DFT results

alpha-WB [I41/amd], -3% uniaxial strain along [110] / DFT-r2SCAN / mean transverse strain 0.742 %
Mg2Br3I [P3m1], +1.5% uniaxial strain along [11-20] / PBE+D3(BJ) / mean transverse strain -0.357 %